When Cd3Te4Zn (Amm2, orthorhombic) is calculated with DFT-PBEsol (remark: doubtful), the mean electronic relative permittivity is 8.286 and the long-wavelength refractive index (mean over directions) is 2.878.

When K2TaNbO6 (Imm2) is calculated with N12, the mean electronic relative permittivity is 5.322 and the long-wavelength refractive index (mean over directions) is 2.307. In experiments on KTa0.5Nb0.5O3 (alloy), the refractive index is 2.275 (film, at 488 nm).

We ran HLE16 on AlO6Sc3 (R3, rhombohedral) and found that its mean electronic relative permittivity is 4.273, its long-wavelength refractive index (mean over directions) is 2.067 and its birefringence (extraordinary less ordinary index) is -0.079.

When Li2BaI4 (C2/m) is calculated with DFT-PBEsol, the mean electronic relative permittivity is 3.465 and the long-wavelength refractive index (mean over directions) is 1.861.